{"formula": "stibnite Sb₂S₃", "sg": "Pnma, no. 62", "case": "substitutional tin on the sulfur site, substitutional on Wyckoff letter c (multiplicity 4), antimony coordination number 3, mean neighbour distance 2.75 Å", "xc": "HSE06", "d_min(Sn–Sb), q = -2 [Å]": 2.83, "tin displacement from the lattice site in the -2 charge state [Å]": 0.27}